Computed values

reaction Ru(Me-amd)2(CO)2(g) → Ru(s) + 2 CH3NC(CH3)NCH2(g) + 2 CO(g) + H2(g), Me-amd: N,N'-dimethylacetamidinate by RPBE//rev-vdW-DF2 (remark: this method missed its lab check, putting depositions too far uphill) → reaction free energy with each gas at 1 bar (300 °C) -0.09 eV